First-principles data

m-ZrO2, defect pair of a C atom occupying an O lattice site and a Cl atom occupying an O lattice site, charge 0, spin 1/2, on the O site with 4 Zr at a mean 2.21 Å and the O site with 3 Zr at a mean 2.09 Å, about C1 symmetry, nucleus: Zr with 6 O at 2.03 to 2.22 Å and 1 Cl at 2.44 Å, 4.71 Å from the atom with the most spin by PBEsol on HSE06 geometries (remark: this charge is never the stable one; the isotropic part lacks core polarization) => axial hyperfine parameter b of ⁹¹Zr (defined by A∥ = a + 2b) -2.83 MHz
zircon-type ZrSiO4, defect pair of a F atom occupying an O lattice site and a N atom occupying an O lattice site, charge +1, spin 1/2, about Cs symmetry, nucleus: Zr with 6 O at 2.07 to 2.25 Å, 1 N at 2.22 Å and 1 F at 2.61 Å, 2.22 Å from the atom with the most spin by PBEsol on HSE06 geometries (remark: the isotropic part lacks core polarization) => axial hyperfine parameter b of ⁹¹Zr (defined by A∥ = a + 2b) 0.85 MHz